Calculated properties

ωB97M(2) with measured sublimation enthalpies predicts that the reaction RuCp2(g) → Ru(s) + 5 C2H2(g) (remark: the same calculation in ωB97M-V missed its lab check) has a change in enthalpy on reaction, ΔH, at 298 K of 10.21 eV. r²SCAN gives an O atom (bonded to 2 In and 2 Ga at 1.89 to 2.47 Å) in amorphous In-Ga-Zn oxide (In:Ga:Zn = 2:2:1) (defect-free, quenched sample 4) (remark: such values missed their lab check; a learned potential made the glass) a NQCC C_Q for ¹⁷O of 3.07 MHz and an asymmetry parameter of the nuclear quadrupole interaction of 0.12. GGA-PBEsol predicts that the Rh vacancy on Si-terminated B20 RhSi(110) (ideal cut, lowest-energy termination) (remark: not checked against measurements) has an effective formation energy (stoichiometric bulk reference, 300 °C) of 0.80 eV. one-shot HSE06 on r2SCAN+rVV10 orbitals and geometries gives a substrate-free ZrO2 film 8 cation layers thick, cut parallel to the (-101) plane of the monoclinic P21/c crystal (with 3 adsorbed H2O per face in a 35 Å² surface unit cell) (remark: this method missed its lab check; sensitive to the arrangement of H; the k-mesh can miss a band edge) an IP (bulk VBM, average of both sides) of 7.13 eV.